DFT results

La3Cu2Ag (No. 123) | r2SCAN | minimum La–Cu interatomic distance: 3.15 Å | minimum La–Ag interatomic distance: 3.30 Å
Sr2NbVO6 (No. 87) | r2SCAN+U | elastic constant C16: -1.9 GPa
Ta2NiPd9 (No. 123) | r2SCAN | Ta 5d projected DOS at the Fermi level (states/eV per Ta atom): 0.23 | Ni 3d projected DOS at the Fermi level (states/eV per Ni atom): 2.03 | Pd 4d projected DOS at the Fermi level (states/eV per Pd atom): 0.081
Fe3OF5 (No. 12) | r2SCAN+U | minimum Fe–O interatomic distance: 1.91 Å | minimum Fe–F interatomic distance: 1.96 Å
Np2S3 (No. 62) | HSE06 | calculated minimum direct band gap: 0.39 eV
YAgTe2O8 (No. 82) | r2SCAN | electron effective mass: 0.40 m_0
Sr4SbAsO (No. 107) | r2SCAN+rVV10 | average atomic basin volume of strontium from Bader analysis: 20.3 Å³ | average atomic basin volume of antimony from Bader analysis: 56.6 Å³ | average atomic basin volume of arsenic from Bader analysis: 47.9 Å³ | average atomic basin volume of oxygen from Bader analysis: 16.7 Å³
MgIn4Sn (P-6m2) | r2SCAN | σ_abs/V for a small spherical nanoparticle in water at λ = 400–700 nm: 3.2 μm²/μm³ | σ_abs/V for a small spherical nanoparticle in water at λ = 700–1350 nm: 0.84 μm²/μm³
InCrSbF6 (No. 1) | r2SCAN+U+rVV10 | Cr-projected spin moment magnitude from a calculation with spin-orbit coupling: 3.00 μB | total spin moment (SOC included): 4.00 μB per formula unit
ZnAlB (No. 156) | r2SCAN | average atomic basin volume of zinc from Bader analysis: 17.4 Å³ | average atomic basin volume of aluminum from Bader analysis: 8.6 Å³ | average atomic basin volume of boron from Bader analysis: 11.1 Å³
LiVOsSi (No. 216) | r2SCAN | V 3d orbital occupancy per atom: 4.0 | V 3d-band center vs. VBM (occupied states): -1.88 eV | Os 5d orbital occupancy per atom: 7.2 | Os 5d-band center vs. VBM (occupied states): -3.02 eV | Si 3p orbital occupancy per atom: 3.2 | Si 3p-band center vs. VBM (occupied states): -3.87 eV
Pd2PtCu5 (I4/mmm) | r2SCAN | reflectance at 450 nm: 57 % | reflectance at 550 nm: 62 % | reflectance at 633 nm: 66 % | reflectance at 650 nm: 67 %
C6H14S2Te (No. 2) | r2SCAN with spin–orbit coupling | valence-band spin-splitting energy: 0.00 meV | spin-splitting parameter α of the valence band: 0.00 eV Å | conduction band spin-splitting energy: 0.00 meV | CB spin-splitting coefficient α: 0.00 eV Å
C9H6OS (Pc) | r2SCAN+rVV10 shifted to the HSE06 gap | principal refractive index at 589 nm (27° from a): 1.65 | refractive index at 589 nm at 32° to the c axis: 2.12 | refractive index for 589 nm light polarised parallel to the b-axis: 2.41
K5LiBr6 (C2/m) | r2SCAN+rVV10 | conduction-band density-of-states effective mass: 0.38 m_0 | CB effective density of states at room temperature: 6e+18 cm⁻³ | E_CB2 − E_CB1: 1.76 eV | mh: 3.2 m_0 | hole density-of-states effective mass: 4.2 m_0 | effective density of states in the valence band at room temperature: 2.1e+20 cm⁻³
KNa2LaBr6 (No. 146) | r2SCAN+rVV10 | average atomic basin volume of potassium from Bader analysis: 22.0 Å³ | average atomic basin volume of sodium from Bader analysis: 9.6 Å³ | average atomic basin volume of lanthanum from Bader analysis: 22.2 Å³ | average atomic basin volume of bromine from Bader analysis: 44.1 Å³
Mg3Sb2 (No. 12) | r2SCAN+rVV10 | calculated SOC-corrected minimum direct gap: 1.26 eV
La4GaTe3 (P2/c) | r2SCAN+rVV10 | volume: 33.4 A^3/atom
C7H6ClNS (No. 2) | r2SCAN+rVV10 shifted to the HSE06 gap | principal refractive index at 589 nm (28° from a): 1.64 | refractive index at 589 nm at 13° to the c axis: 2.16 | n (λ = 589 nm, E at 29° to b): 2.24
Ca2NpO5 (No. 15) | HSE06 | calculated minimum direct band gap: 3.88 eV
CuMnBr6 (No. 12) | r2SCAN+U+rVV10 | Cu atomic magnetic moment μ(Cu): -0.47 μB | Mn atomic magnetic moment μ(Mn): 3.57 μB
InGaSn6 (No. 123), Mössbauer hyperfine parameters of 119Sn | r2SCAN | mean isomer shift δ with respect to CaSnO3 or SnO2: 2.87 mm/s
C11H11NO4 (No. 4) | r2SCAN+rVV10 | average atomic basin volume of carbon from Bader analysis: 9.0 Å³ | average atomic basin volume of hydrogen from Bader analysis: 5.8 Å³ | average atomic basin volume of oxygen from Bader analysis: 16.3 Å³ | average atomic basin volume of nitrogen from Bader analysis: 13.3 Å³
KBaSbS4 (No. 11) | r2SCAN+rVV10 | minimum Sb–S interatomic distance: 2.32 Å | minimum Ba–S interatomic distance: 3.16 Å | minimum K–S interatomic distance: 3.22 Å